First-principles data

reactant complex of the gas-phase ligand exchange MoH2Cp2 + Al(N(CH3)2)3 → MoH(N(CH3)2)Cp2 + AlH(N(CH3)2)2, total electron spin 0 by PW6B95-D3(BJ)//ωB97X-D3(BJ) (remark: not checked against measurements) -> enthalpy at 298 K relative to the separated reactants -65.2 kJ/mol
gas-phase TaH3F2···AlH3 adduct formed prior to ligand exchange to TaH4F and AlH2F, total electron spin 0 by PBE0-D3(BJ)//ωB97X-D3(BJ) (remark: not checked against measurements) -> enthalpy at 298 K relative to the separated reactants -138.0 kJ/mol
initial complex formed between Ru(OH)F4 and H2O in the gas phase before protolytic cleavage to Ru(OH)2F3 and HF, multiplicity = 4 by ωB97M-V//ωB97X-D3(BJ) (remark: not checked against measurements) -> enthalpy at 298 K relative to the separated reactants -118.3 kJ/mol
the product complex of the gas-phase ligand exchange MnCp2 + AlCl3 → MnCpCl + AlCpCl2, sextet by PBE0-D3(BJ)//ωB97X-D3(BJ) (ωB97X-V for some structures) (remark: not checked against measurements; a ground state's spin is unsure) -> enthalpy at 298 K relative to the separated reactants -132.5 kJ/mol
product complex of GaF3 + Al(N(CH3)2)3 = Ga(N(CH3)2)F2 + Al(N(CH3)2)2F (gas-phase ligand exchange), total electron spin 0 by ωB97M-V//ωB97X-D3(BJ) (remark: not checked against measurements) -> enthalpy at 298 K relative to the separated reactants -341.3 kJ/mol
intermediate of the gas-phase ligand exchange Pt(acac)2 + SiCl4 → Pt(acac)Cl + SiCl3OC(CH3)(CHC(CH3)(O)), singlet, with both the old and the new bonds; acac: acetylacetonate by PBE0-D3(BJ)//ωB97X-D3(BJ) (remark: not checked against measurements) -> enthalpy at 298 K relative to the separated reactants 38.8 kJ/mol
reactant complex of the gas-phase reaction Mo(N(CH3)2)4 + cyclo[OSiH2OSiH2] → Mo(OSiH2OSiH2N(CH3)2)(N(CH3)2)3, singlet; second reactant: a molecular model of a siloxane ring of two Si; surface modeled: silica by PBE0-D3(BJ)//ωB97X-D3(BJ) (ωB97X-V for some structures) (remark: not checked against measurements) -> enthalpy at 298 K relative to the separated reactants -74.0 kJ/mol
intermediate of the gas-phase ligand exchange Ru(EtCp)(dmpd) + AlCl3 → Ru(dmpd)Cl + Al(EtCp)Cl2, singlet, with both the old and the new bonds; dmpd: 2,4-dimethylpentadienyl by ωB97M-V//ωB97X-D3(BJ) (remark: not checked against measurements) -> enthalpy at 298 K relative to the separated reactants 0.8 kJ/mol
reactant complex of the gas-phase abstraction Ir(EtCp)(CO)2 + OH → Ir(cyclo[C(CH2CH2)CHCHCHCH])(CO)2 + H2O, spin doublet by ωB97M-V//ωB97X-D3(BJ) (remark: not checked against measurements) -> enthalpy at 298 K relative to the separated reactants -64.7 kJ/mol
pre-reaction complex for the gas-phase abstraction reaction Pt(CH3)2(CO)2 + CH3 → Pt(CH2)(CH3)(CO)2 + CH4, spin doublet by PBE0-D3(BJ)//ωB97X-D3(BJ) (remark: not checked against measurements) -> enthalpy at 298 K relative to the separated reactants -21.7 kJ/mol
gas-phase PtH(CH3)(CO)2 + AlH3 ligand-exchange product complex before dissociation into PtH2(CO)2 and AlH2(CH3), total electron spin 0 by PBE0-D3(BJ)//ωB97X-D3(BJ) (remark: not checked against measurements) -> enthalpy at 298 K relative to the separated reactants -132.2 kJ/mol
gas-phase RhF6 + SiCl4 ligand-exchange product complex before dissociation into RhClF5 and SiCl3F, multiplicity = 4 by PBE0-D3(BJ)//ωB97X-D3(BJ) (remark: not checked against measurements) -> enthalpy at 298 K relative to the separated reactants -118.2 kJ/mol